We ran r²SCAN's bands fitted to HSE06's (with spin-orbit coupling) on Ba3GaN3 in P6_3/m (temperature: 900, bands: hse06, doping: 19) and found that its HSE06+SOC band gap of the bands used (negative for band overlap) is 1.20 eV.
We ran r²SCAN with independent particles and HSEsol's gap, at long wavelengths on Cd2CuGaTe4 in I-42m (gap: own, wavelength: 589, thickness: 500) and found that its independent-particle refractive index in the long-wavelength limit is 2.93 and its long-wavelength birefringence in the independent-particle approximation is 0.027.
We ran DFT (r2SCAN) on MnPd15Au4 in P4/mmm and found that its max. atomic moment is 4.18 μB, its saturation magnetic polarisation J_s is 0.29 T, its abs((N_↑ − N_↓)/(N_↑ + N_↓)) at E_F is 28 % and its magnetic energy difference ΔE = E_other − E_FM (lowest-energy other order) is 16 meV per magnetic atom.
When AuIn2Y(021) surface in Cmcm is calculated with DFT (r2SCAN), the work function is 3.58 eV.
We ran DFT (r2SCAN) on O5PSb in P2_12_12_1 and found that its max. principal κ_L (300 K, BTE, r2SCAN) is 9.96 W/m-K.
When Se6Sn5 in C2/m is calculated with optB86b-vdW, the volume is 27.5 Å³/atom.
When the (201) surface of Pr4Ni3C5 in C2/m (no spin) is calculated with DFT (r2SCAN), the specific surface energy is 1.21 J/m².
We ran r²SCANh on Al4GeS7 in Pmn21 and found that its volume is 23.8 Å³/atom.
When Al2Se5 in C2/m is calculated with rev-vdW-DF2, the E_form is -0.60 eV per atom.
When Ca2Ge7O16 in P-4b2 is calculated with DFT (r2SCAN), the E_form is -2.12 eV per atom.
We ran DFT (r2SCAN) on LaAu4In in F-43m and found that its net spin moment is 0.00 μ_B/atom.
When Li2O2Pd in Immm is calculated with Boltzmann equation in r²SCAN, the ratio of coherence conductivity κ_c to total lattice thermal conductivity κ_L at room temperature (BTE with the r2SCAN functional) is 1.04 %, the r2SCAN anisotropy ratio (max/min) of the lattice thermal conductivity κ_L at room temperature is 2.8, the smallest principal value of the lattice thermal conductivity tensor at room temperature calculated with the r²SCAN functional is 13.34 W/m-K, the r2SCAN average phonon linewidth-to-frequency ratio at room temperature is 1.8 % and the orientation-averaged phonon thermal conductivity at room temperature from r²SCAN Boltzmann transport calculations is 22.47 W/m-K.
When InNi4Zr in F-43m is calculated with DFT (r2SCAN), the volume is 13.5 Å³/atom.
We ran r²SCAN+U on O6PdV2 in P4_2/mnm and found that its net spin moment is 0.00 μ_B/atom.
We ran DFT (r2SCAN) on Ce2Ni3Si4Zn in P-4m2 and found that its density is 6.69 g/cm^3, its formation energy with respect to competing phases is -2 meV/atom, its cohesion energy is 4.97 eV per atom and its DOS at the Fermi level is 0.68 per eV per atom.
When InPrSr2Te5 in Cmc2_1 is calculated with r²SCAN+rVV10, the E_form is -1.49 eV per atom.
When chalcopyrite BeP2Sn is calculated with HSE06 with spin-orbit coupling where it matters, at 300 K, the conduction-band DOS effective mass from HSE06 is 0.87 m_0.
We ran DFT (r2SCAN) on Li2Ti3NbN6 in C2/m and found that its density is 4.87 g/cm^3, its formation energy with respect to competing phases is -2 meV/atom, its cohesion energy is 5.90 eV per atom and its DOS at the Fermi level is 0.16 per eV per atom.
We ran DFT (r2SCAN) on Ca2O3Sc in Immm and found that its E_form is -3.13 eV per atom.
When AgCd2AlO4 in I-42m is calculated with DFT (r2SCAN), the theoretical minimum direct band gap is 0.60 eV.
We ran r²SCANh on GaAl2N3 in Cm (remark: without LO-TO splitting) and found that its top zone-centre optical mode is 804 1/cm.
We ran DFT (r2SCAN) on CHf3Sn in Cmcm and found that its ρ(300 K) is 28.2 μΩ cm.
We ran DFT (r2SCAN) on AlNi3Y4 in Pmm2 and found that its width of the energy window where the principal components of Re ε differ in sign is 0.00 eV, its CIELAB chroma C*_ab is 3, its L* is 80, its a* is 1, its color coordinate b* is 2 and its smallest principal value of ħω_p is 1.61 eV.
When CaBi3O6 in R-3 is calculated with r²SCAN, for the best-conducting or the mean polarisation, the lowest plasmon energy (best-conducting or mean polarization) is 1.72 eV.